Compound; System; Functional; Remark; Net p spin on the atom (in its PAW sphere) [electrons]
alpha-alumina; Si_Al-Zr_Al pair, charge -1, spin 1/2, about C1 symmetry, nucleus: O with 4 Al at 1.88 to 1.97 Å, 3.42 Å from the atom with the most spin; HSE; this charge is never the stable one; 0.005
monoclinic hafnium oxide; Ti_Hf-Nᵢ pair, charge 0, spin 1/2, about C1 symmetry, nucleus: N with 1 O at 1.32 Å, 1 Ti at 2.04 Å and 2 Hf at 2.24 to 2.45 Å, part of the defect and with the most spin; HSE; this charge is never the stable one; 0.374